{"compound": "Sr2Au4Zn2Ga", "space_group": "I4/mmm", "method": "r2SCAN meta-GGA", "ε2 at 3 eV excluding the intraband (Drude) term": 9.0, "ε2 at 5 eV excluding the intraband (Drude) term": 4.1}
{"compound": "Ba2Mg4InGe3", "space_group": "P-4m2", "method": "r2SCAN meta-GGA", "ε2 at 3 eV excluding the intraband (Drude) term": 19, "ε2 at 5 eV excluding the intraband (Drude) term": 5.5}
{"compound": "BaAuSi", "space_group": "P-6m2", "method": "r2SCAN meta-GGA", "ε2 at 3 eV excluding the intraband (Drude) term": 2.7, "ε2 at 5 eV excluding the intraband (Drude) term": 6.9}
{"compound": "SrAu2Si2", "space_group": "P4/nmm", "method": "r2SCAN meta-GGA", "ε2 at 0.5 eV excluding the intraband (Drude) term": 55, "ε2 at 0.75 eV excluding the intraband (Drude) term": 29, "ε2 at 1 eV excluding the intraband (Drude) term": 19, "ε2 at 1.25 eV excluding the intraband (Drude) term": 19, "ε2 at 1.5 eV excluding the intraband (Drude) term": 15, "ε2 at 2 eV excluding the intraband (Drude) term": 12}
{"compound": "Ba6Au5Bi", "space_group": "Immm", "method": "r2SCAN meta-GGA", "ε2 at 0.5 eV excluding the intraband (Drude) term": 45, "ε2 at 0.75 eV excluding the intraband (Drude) term": 24, "ε2 at 1 eV excluding the intraband (Drude) term": 13, "ε2 at 1.25 eV excluding the intraband (Drude) term": 12, "ε2 at 1.5 eV excluding the intraband (Drude) term": 15, "ε2 at 2 eV excluding the intraband (Drude) term": 11}
{"compound": "LaPtAuSn2", "space_group": "P4/nmm", "method": "r2SCAN meta-GGA", "ε2 at 0.5 eV excluding the intraband (Drude) term": 35, "ε2 at 0.75 eV excluding the intraband (Drude) term": 28, "ε2 at 1 eV excluding the intraband (Drude) term": 18, "ε2 at 1.25 eV excluding the intraband (Drude) term": 15, "ε2 at 1.5 eV excluding the intraband (Drude) term": 17, "ε2 at 2 eV excluding the intraband (Drude) term": 17}
{"compound": "TiRh4Pt4", "space_group": "Cm", "method": "r2SCAN meta-GGA", "ε2 at 0.5 eV excluding the intraband (Drude) term": 207, "ε2 at 0.75 eV excluding the intraband (Drude) term": 124, "ε2 at 1 eV excluding the intraband (Drude) term": 78, "ε2 at 1.25 eV excluding the intraband (Drude) term": 60, "ε2 at 1.5 eV excluding the intraband (Drude) term": 48, "ε2 at 2 eV excluding the intraband (Drude) term": 35}
{"compound": "BaSr2CaZn", "space_group": "P4/mmm", "method": "r2SCAN meta-GGA", "ε2 at 0.5 eV excluding the intraband (Drude) term": 56, "ε2 at 0.75 eV excluding the intraband (Drude) term": 39, "ε2 at 1 eV excluding the intraband (Drude) term": 30, "ε2 at 1.25 eV excluding the intraband (Drude) term": 16, "ε2 at 1.5 eV excluding the intraband (Drude) term": 11, "ε2 at 2 eV excluding the intraband (Drude) term": 6.3}
{"compound": "LaRhGe3", "space_group": "I4mm", "method": "r2SCAN meta-GGA", "ε2 at 3 eV excluding the intraband (Drude) term": 17, "ε2 at 5 eV excluding the intraband (Drude) term": 9.8}
{"compound": "Co5Si", "space_group": "P4/mmm", "method": "r2SCAN meta-GGA", "ε2 at 3 eV excluding the intraband (Drude) term": 15, "ε2 at 5 eV excluding the intraband (Drude) term": 5.2}
{"compound": "SmCoIn5", "space_group": "P4/mmm", "method": "r2SCAN meta-GGA", "ε2 at 3 eV excluding the intraband (Drude) term": 15, "ε2 at 5 eV excluding the intraband (Drude) term": 7.8}
{"compound": "Sc6Ge2SbS3", "space_group": "C2/m", "method": "r2SCAN meta-GGA", "ε2 at 0.5 eV excluding the intraband (Drude) term": 3.7, "ε2 at 0.75 eV excluding the intraband (Drude) term": 9.2, "ε2 at 1 eV excluding the intraband (Drude) term": 12, "ε2 at 1.25 eV excluding the intraband (Drude) term": 13, "ε2 at 1.5 eV excluding the intraband (Drude) term": 13, "ε2 at 2 eV excluding the intraband (Drude) term": 14}
{"compound": "CuFeS4", "space_group": "P2/m", "method": "r2SCAN meta-GGA", "ε2 at 3 eV excluding the intraband (Drude) term": 9.9, "ε2 at 5 eV excluding the intraband (Drude) term": 7.0}
{"compound": "Ti4Ni3Rh", "space_group": "R-3m", "method": "r2SCAN meta-GGA", "ε2 at 3 eV excluding the intraband (Drude) term": 24, "ε2 at 5 eV excluding the intraband (Drude) term": 11}
{"compound": "pyrite-type RhTe2", "method": "r2SCAN meta-GGA", "ε2 at 0.5 eV excluding the intraband (Drude) term": 39, "ε2 at 0.75 eV excluding the intraband (Drude) term": 22, "ε2 at 1 eV excluding the intraband (Drude) term": 13, "ε2 at 1.25 eV excluding the intraband (Drude) term": 9.3, "ε2 at 1.5 eV excluding the intraband (Drude) term": 9.1, "ε2 at 2 eV excluding the intraband (Drude) term": 19}
{"compound": "HfMnAl2", "space_group": "Cmcm", "method": "r2SCAN meta-GGA", "ε2 at 3 eV excluding the intraband (Drude) term": 14, "ε2 at 5 eV excluding the intraband (Drude) term": 9.4}
{"compound": "Ba2NiPaO6", "space_group": "Fm-3m", "method": "r2SCAN+U", "ε2 at 3 eV excluding the intraband (Drude) term": 0.40, "ε2 at 5 eV excluding the intraband (Drude) term": 3.9}
{"compound": "Ca2ZnIn5", "space_group": "I4/mmm", "method": "r2SCAN meta-GGA", "ε2 at 3 eV excluding the intraband (Drude) term": 4.2, "ε2 at 5 eV excluding the intraband (Drude) term": 4.8}
{"compound": "Y2Au6Al", "space_group": "P-3m1", "method": "r2SCAN meta-GGA", "ε2 at 0.5 eV excluding the intraband (Drude) term": 81, "ε2 at 0.75 eV excluding the intraband (Drude) term": 69, "ε2 at 1 eV excluding the intraband (Drude) term": 52, "ε2 at 1.25 eV excluding the intraband (Drude) term": 39, "ε2 at 1.5 eV excluding the intraband (Drude) term": 30, "ε2 at 2 eV excluding the intraband (Drude) term": 13}
{"compound": "Zr2WPt", "space_group": "P4/mmm", "method": "r2SCAN meta-GGA", "ε2 at 0.5 eV excluding the intraband (Drude) term": 54, "ε2 at 0.75 eV excluding the intraband (Drude) term": 48, "ε2 at 1 eV excluding the intraband (Drude) term": 37, "ε2 at 1.25 eV excluding the intraband (Drude) term": 35, "ε2 at 1.5 eV excluding the intraband (Drude) term": 30, "ε2 at 2 eV excluding the intraband (Drude) term": 28}
{"compound": "Sc5Pd2Bi", "space_group": "I4/mcm", "method": "r2SCAN meta-GGA", "ε2 at 3 eV excluding the intraband (Drude) term": 12, "ε2 at 5 eV excluding the intraband (Drude) term": 7.8}
{"compound": "Y3Ga7Al2", "space_group": "Cmmm", "method": "r2SCAN meta-GGA", "ε2 at 3 eV excluding the intraband (Drude) term": 18, "ε2 at 5 eV excluding the intraband (Drude) term": 6.6}
{"compound": "La4Bi2TeSe", "space_group": "P2/m", "method": "r2SCAN+rVV10", "ε2 at 0.5 eV excluding the intraband (Drude) term": 11, "ε2 at 0.75 eV excluding the intraband (Drude) term": 4.1, "ε2 at 1 eV excluding the intraband (Drude) term": 1.8, "ε2 at 1.25 eV excluding the intraband (Drude) term": 1.2, "ε2 at 1.5 eV excluding the intraband (Drude) term": 3.0, "ε2 at 2 eV excluding the intraband (Drude) term": 6.1}
{"compound": "CaBe2Ge2-type SmNi2As2", "method": "r2SCAN meta-GGA", "ε2 at 3 eV excluding the intraband (Drude) term": 12, "ε2 at 5 eV excluding the intraband (Drude) term": 8.5}